Simulation summary

When a (111)-oriented In$_{3}$La surface (space group Pm$\bar{3}$m) (11.1 Å film) is calculated with PET-OMAD-S (machine-learned potential), the surface energy is 0.64 J/m2.